Simulation summary

InAl4N5 (space group I-4) / r²SCAN / heat of formation -1.34 eV/atom
Y4TiAl5 (space group P4/mmm) / HSE / heat of formation -0.46 eV/atom
In2GaAl2Sb5 (space group Imm2) / GGA-PBEsol / heat of formation -0.09 eV/atom
TaIrCoAl (space group P4mm) / HSE (remark: doubtful: it includes the strain energy of another functional's geometry) / heat of formation -0.55 eV/atom